Calculated properties

PET-OMat-S (machine-learned potential) gives a substitutional I impurity at the Br site (I_Br) in vacancy-ordered double perovskite cesium tellurium bromide (sublattice concentration 1/24) a substitutional energy of 0.47 eV.

hybrid DFT (HSE06) predicts that a substitutional As impurity at the S site (As_S) (site 2 of 2) in Ag₂B₂S₃Se (C2) (sublattice concentration 1/12) (remark: doubtful: it includes the strain energy of another functional's geometry) has a substitutional energy of 1.67 eV.